Within r²SCAN, K3Ag4O8 [Cmmm] is found to have an O p contribution to the DOS at the Fermi level of 81 %.